- α-ThSi2-type LaSi2, ISPIN = 1: r²SCAN density 4.94 g cm⁻³, atomisation energy per atom 5.13 eV atom⁻¹, N(E_F) 0.445 per eV per atom [experiment: LaSi2 (tetragonal, ThSi2 type, I41/amd): density 5 g/cm³]
- SnCu2K2Te4 in Ibam: r2SCAN+rVV10 density 4.96 g cm⁻³, decomposition energy ΔE_d (compound minus competing phases) 46 meV per atom, atomisation energy per atom 3.14 eV atom⁻¹
- BiY4Te3 in I4/mmm: PBEsol density 6.87 g cm⁻³, decomposition energy ΔE_d (compound minus competing phases) 19 meV per atom, N(E_F) 0.52 per eV per atom
- TiMg6O8 in Fm-3m: r²SCAN density 3.59 g cm⁻³, decomposition energy ΔE_d (compound minus competing phases) 32 meV per atom, atomisation energy per atom 5.55 eV atom⁻¹
- Fe5Ir3 in Cmmm: r²SCAN density 13.46 g cm⁻³, decomposition energy ΔE_d (compound minus competing phases) 11 meV per atom, atomisation energy per atom 5.76 eV atom⁻¹, N(E_F) 0.30 per eV per atom
- AgBiW2O8 in C2/m: r2SCAN+rVV10 density 8.57 g cm⁻³, decomposition energy ΔE_d (compound minus competing phases) -7 meV per atom, atomisation energy per atom 5.69 eV atom⁻¹
- Rh5V2Si in Pbam: r²SCAN density 10.03 g cm⁻³, decomposition energy ΔE_d (compound minus competing phases) -16 meV per atom, atomisation energy per atom 5.75 eV atom⁻¹, N(E_F) 0.76 per eV per atom
- inverse spinel Fe2MgO4 in Imma: r2SCAN+U density 4.52 g cm⁻³, decomposition energy ΔE_d (compound minus competing phases) -20 meV per atom [experiment: Fe2MgO4 (cubic, Fd-3m): density 4.52 g/cm³]
- CoTi7C16O48 in P-1: r²SCAN density 2.71 g cm⁻³, decomposition energy ΔE_d (compound minus competing phases) 67 meV per atom, atomisation energy per atom 5.97 eV atom⁻¹
- GaOs2Th2 in C2/c: r2SCAN+rVV10 density 14.07 g cm⁻³, decomposition energy ΔE_d (compound minus competing phases) -14 meV per atom, atomisation energy per atom 7.02 eV atom⁻¹, N(E_F) 0.63 per eV per atom
- Cd2HgTe2S in Cmc21: r2SCAN+rVV10 density 6.32 g cm⁻³, decomposition energy ΔE_d (compound minus competing phases) 55 meV per atom, atomisation energy per atom 2.33 eV atom⁻¹
- Ru9CoMn3 in P1: r²SCAN density 10.77 g cm⁻³, decomposition energy ΔE_d (compound minus competing phases) 141 meV per atom, atomisation energy per atom 5.40 eV atom⁻¹, N(E_F) 0.86 per eV per atom
- InMg4 in P21/m: r²SCAN density 3.15 g cm⁻³, decomposition energy ΔE_d (compound minus competing phases) 13 meV per atom, atomisation energy per atom 1.92 eV atom⁻¹, N(E_F) 0.36 per eV per atom
- Cu2InS3 in Fdd2: r²SCAN density 4.73 g cm⁻³, decomposition energy ΔE_d (compound minus competing phases) -5 meV per atom, atomisation energy per atom 3.71 eV atom⁻¹, N(E_F) 0.45 per eV per atom
- LuAlO3 in Pnma: r2SCAN+D4 density 8.43 g cm⁻³, decomposition energy ΔE_d (compound minus competing phases) -1 meV per atom [experiment: density 8.4 g/cm³ (298 K, Ce-activated)]
- Zn2FeTi2SbP6O24 in P1: r2SCAN+U density 3.64 g cm⁻³, decomposition energy ΔE_d (compound minus competing phases) 73 meV per atom
- GaZn3O4 in I-42m: r²SCAN density 5.62 g cm⁻³, decomposition energy ΔE_d (compound minus competing phases) 131 meV per atom, atomisation energy per atom 3.86 eV atom⁻¹, N(E_F) 0.10 per eV per atom
- SnGaEu in P63/mmc: r²SCAN density 7.04 g cm⁻³, decomposition energy ΔE_d (compound minus competing phases) -37 meV per atom, atomisation energy per atom 3.43 eV atom⁻¹, N(E_F) 0.22 per eV per atom
- HfBa8Ge7O24 in P1, ISPIN = 1: HSE06 density 5.17 g cm⁻³
- Hf3MgO in Cmcm: r²SCAN density 10.77 g cm⁻³, decomposition energy ΔE_d (compound minus competing phases) 181 meV per atom, atomisation energy per atom 5.75 eV atom⁻¹, N(E_F) 0.54 per eV per atom
- Ir3Ru in I4/mmm: r²SCAN density 20.08 g cm⁻³, decomposition energy ΔE_d (compound minus competing phases) 4 meV per atom, atomisation energy per atom 6.93 eV atom⁻¹, N(E_F) 0.83 per eV per atom
- Bi2NiNb4 in I4/mcm: r²SCAN density 10.12 g cm⁻³, atomisation energy per atom 5.07 eV atom⁻¹, N(E_F) 0.88 per eV per atom
- ilmenite-type ZnGeO3 in R-3: optB86b-vdW density 6.14 g cm⁻³, decomposition energy ΔE_d (compound minus competing phases) 14 meV per atom
- Ta3Zr3N in Fd-3m: r²SCAN density 10.97 g cm⁻³, decomposition energy ΔE_d (compound minus competing phases) 85 meV per atom, atomisation energy per atom 7.04 eV atom⁻¹, N(E_F) 0.96 per eV per atom